Calculated properties

| Compound | System | Method | Remark | Result |
|---|---|---|---|---|
| Al diffusion along the Σ5 (310)[001] symmetric tilt grain boundary in fcc Cu | - | DFT-r2SCAN | this method missed its lab check | energy barrier for migration along [001] of the pair formed by Al on a Cu site and a Cu vacancy 0.64 eV; energy barrier for migration along [1-30] of the pair formed by Al on a Cu site and a Cu vacancy 0.79 eV; Al interstitial/interstitialcy migration energy, [001] direction 0.59 eV |
| Al diffusion along the coincidence interface of Cu(111) with N-terminated WC-type TaN(0001) | matched at 4:3 surface cells, rotated by 30°, TaN strained by -0.6% and -0.6% | DFT-PBEsol | the same calculation in r2SCAN missed its lab check; an idealized interface | energy barrier for migration along [-101] of the pair formed by Al on a Cu site and a Cu vacancy 0.81 eV; energy barrier for migration along [1-21] of the pair formed by Al on a Cu site and a Cu vacancy 0.81 eV |